| Formula | Symmetry | Theory | Result |
|---|---|---|---|
| SrMg$_2$ZnSi | I4mm, tetragonal | DFT-r2SCAN | elastic constant (C11) 98.4 GPa; elastic constant (C12) 20.5 GPa; elastic constant (C13) 26.0 GPa; elastic constant (C33) 97.4 GPa; elastic constant (C44) 42.0 GPa; elastic constant (C66) 38.9 GPa |
| TaNi$_2$Pd | I4/mmm, tetragonal | DFT-r2SCAN | elastic constant (C11) 326 GPa; elastic constant (C12) 212 GPa; elastic constant (C13) 184 GPa; elastic constant (C33) 319 GPa; elastic constant (C44) 131 GPa; elastic constant (C66) 108 GPa |
| Y2CoPtAl4 | Amm2 | DFT-r2SCAN | elastic constant (C44) 41.4 GPa; elastic constant (C55) 61.3 GPa; elastic constant (C66) 97.0 GPa |
| Y$_6$MnGe$_2$S$_{14}$ | P3, trigonal | DFT-r2SCAN | elastic constant (C11) 120 GPa; elastic constant (C12) 40.9 GPa; elastic constant (C13) 55.7 GPa; elastic constant (C33) 62.4 GPa; elastic constant (C44) 44.6 GPa; elastic constant (C14) -2.3 GPa |
| MnRhTiO$_6$ | P-31c, trigonal | r2SCAN+U | elastic constant (C11) 380 GPa; elastic constant (C12) 149 GPa; elastic constant (C13) 155 GPa; elastic constant (C33) 295 GPa; elastic constant (C44) 157 GPa; elastic constant (C15) -20.1 GPa |
| La3Ni4Cu2 | C2/m | DFT-r2SCAN | elastic constant (C44) 30.4 GPa; elastic constant (C55) 16.5 GPa; elastic constant (C66) 18.6 GPa; elastic constant (C15) -8.7 GPa; elastic constant (C25) 3.3 GPa; elastic constant (C35) 6.7 GPa |
| Ba$_5$ZnGa$_2$ | I4/mcm, tetragonal | DFT-r2SCAN | elastic constant (C11) 27.1 GPa; elastic constant (C12) 16.5 GPa; elastic constant (C13) 11.4 GPa; elastic constant (C33) 29.4 GPa; elastic constant (C44) 8.2 GPa; elastic constant (C66) 12.8 GPa |
| Sr$_2$CuRhO$_5$ | Cmc2$_1$, orthorhombic | DFT-r2SCAN | elastic constant (C44) 47.2 GPa; elastic constant (C55) 58.9 GPa; elastic constant (C66) 55.7 GPa |
| ZrAuZn2 | Cmcm | DFT-r2SCAN | elastic constant (C44) 43.2 GPa; elastic constant (C55) 70.9 GPa; elastic constant (C66) 27.9 GPa |
| NiAs-type IrSn | P63/mmc | DFT-r2SCAN | elastic constant (C11) 215 GPa; elastic constant (C12) 148 GPa; elastic constant (C13) 132 GPa; elastic constant (C33) 316 GPa; elastic constant (C44) 107 GPa |
| Cu$_2$SiS$_3$ | Fdd2, orthorhombic | DFT-r2SCAN | elastic constant (C11) 144 GPa; elastic constant (C12) 42.2 GPa; elastic constant (C13) 72.6 GPa; elastic constant (C22) 155 GPa; elastic constant (C23) 71.7 GPa; elastic constant (C33) 123 GPa |
| C$_{24}$H$_{16}$F$_4$I$_2$N$_2$ | P-1, triclinic | r2SCAN+rVV10 | elastic constant (C24) -3.2 GPa; elastic constant (C25) -9.2 GPa; elastic constant (C26) 11.1 GPa; elastic constant (C34) -1.7 GPa; elastic constant (C35) -3.6 GPa; elastic constant (C36) 2.7 GPa |
| MgRh$_3$Zn$_2$ | P4/mmm, tetragonal | DFT-r2SCAN | elastic constant (C11) 238 GPa; elastic constant (C12) 132 GPa; elastic constant (C13) 129 GPa; elastic constant (C33) 232 GPa; elastic constant (C44) 99.0 GPa; elastic constant (C66) 100 GPa |
| C$_{24}$H$_{22}$Na$_2$O$_{12}$P$_4$ | P-1, triclinic | r2SCAN+rVV10 | elastic constant (C45) 3.9 GPa; elastic constant (C46) -1.6 GPa; elastic constant (C56) -2.5 GPa |
| Zr$_2$AlGe | P2$_1$/m, monoclinic | DFT-r2SCAN | elastic constant (C11) 258 GPa; elastic constant (C12) 60.4 GPa; elastic constant (C13) 75.0 GPa; elastic constant (C22) 221 GPa; elastic constant (C23) 95.0 GPa; elastic constant (C33) 183 GPa |
| gallium phosphate (GaPO$_4$) | P2$_1$, monoclinic | DFT-r2SCAN | elastic constant (C44) 15.8 GPa; elastic constant (C55) 14.4 GPa; elastic constant (C66) 9.8 GPa; elastic constant (C15) -0.6 GPa; elastic constant (C25) 3.2 GPa; elastic constant (C35) 2.4 GPa |
| Mg$_3$Zr$_2$TiN$_6$ | C2/m, monoclinic | DFT-r2SCAN | elastic constant (C44) 118 GPa; elastic constant (C55) 169 GPa; elastic constant (C66) 169 GPa; elastic constant (C15) -8.6 GPa; elastic constant (C25) 19.4 GPa; elastic constant (C35) 39.3 GPa |
| CaAl$_2$As$_2$O$_7$ | R32, rhombohedral | DFT-r2SCAN | elastic constant (C11) 154 GPa; elastic constant (C12) 74.5 GPa; elastic constant (C13) 29.9 GPa; elastic constant (C33) 120 GPa; elastic constant (C44) 16.2 GPa; elastic constant (C14) 4.2 GPa |
| Sc$_2$Ti$_3$TaN$_6$ | C2/m, monoclinic | DFT-r2SCAN | elastic constant (C44) 209 GPa; elastic constant (C55) 210 GPa; elastic constant (C66) 187 GPa; elastic constant (C15) -24.6 GPa; elastic constant (C25) 26.2 GPa; elastic constant (C35) 0.5 GPa |
| AgCoF$_5$ | C2/c, monoclinic | r2SCAN+U | elastic constant (C44) 4.3 GPa; elastic constant (C55) 26.0 GPa; elastic constant (C66) 16.4 GPa; elastic constant (C15) -9.9 GPa; elastic constant (C25) 20.8 GPa; elastic constant (C35) -11.6 GPa |
| Cs$_7$Fe$_4$S$_8$ | Cc, monoclinic | r2SCAN+rVV10 | elastic constant (C44) 5.6 GPa; elastic constant (C55) 11.1 GPa; elastic constant (C66) 5.5 GPa; elastic constant (C15) 3.8 GPa; elastic constant (C25) 0.0 GPa; elastic constant (C35) -4.0 GPa |
| Cu$_2$AlSeS$_2$ | Cc, monoclinic | DFT-r2SCAN | elastic constant (C44) 17.4 GPa; elastic constant (C55) 25.6 GPa; elastic constant (C66) 31.6 GPa; elastic constant (C15) 10.7 GPa; elastic constant (C25) -11.0 GPa; elastic constant (C35) -1.3 GPa |
| Sc$_4$Ga$_3$Sn | Pmm2, orthorhombic | DFT-r2SCAN | elastic constant (C44) 39.0 GPa; elastic constant (C55) 39.9 GPa; elastic constant (C66) 83.8 GPa |
| La3In7 | Cmmm | DFT-r2SCAN | elastic constant (C11) 84.2 GPa; elastic constant (C12) 32.0 GPa; elastic constant (C13) 37.6 GPa; elastic constant (C22) 70.0 GPa; elastic constant (C23) 33.0 GPa; elastic constant (C33) 73.4 GPa |